crystalline IrNb on an Al2O3 substrate, with 4.5 O/nm² at the interface
functional: r²SCAN
remark: a learned potential made the glass; this method failed its lab check
gate electrode EWF: 4.917 eV

crystalline TaAlN2 on an Al2O3 substrate, with 2 O/nm² at the interface
functional: r²SCAN
remark: a learned potential made the glass; this method failed its lab check
gate electrode EWF: 4.241 eV

CoTa on a ZrO2 substrate
functional: r²SCAN
remark: a learned potential made the glass; this method failed a lab check: effective work function on HfO₂
gate electrode EWF: 4.012 eV

crystalline WYN2 on amorphous Al2O3
functional: r²SCAN
remark: a learned potential made the glass; this method failed its lab check
gate electrode EWF: 3.988 eV

largely disordered NbNi on an Al2O3 substrate, with 4.5 O/nm² at the interface
functional: r²SCAN
remark: a learned potential made the glass; this method failed its lab check
gate electrode EWF: 4.011 eV

crystalline WYC2 on amorphous ZrO2
functional: r²SCAN
remark: a learned potential made the glass; this method failed its lab check
gate electrode EWF: 3.721 eV

largely disordered PbW on a ZrO2 substrate, with 4.5 O/nm² at the interface
functional: r²SCAN
remark: a learned potential made the glass; this method failed its lab check
gate electrode EWF: 4.288 eV

CuNi on a HfO2 substrate
functional: r²SCAN
remark: a learned potential made the glass; this method failed a lab check: effective work function on HfO₂
gate electrode EWF: 4.132 eV